Simulation summary

formula	space group	case	functional	remark	result
ordered Hf0.25Zr0.5Ti0.25O2	C222	N incorporated on the O sublattice (NO) (next to 1 Hf and 2 Zr), 12.5% N substitution	DFT (r2SCAN)	doubtful	largest local magnetic moment (spin contribution) 0.538 μB
Ca3SSe2	P-6m2	(11-20) surface, 10.2-Å-thick slab	DFT-PBE	-	average nearest-neighbor distance ⟨dNN⟩ 2.819 Å; z_max − z_min of the slab's atomic positions 8.289 Å; shortest interatomic distance d_min 2.700 Å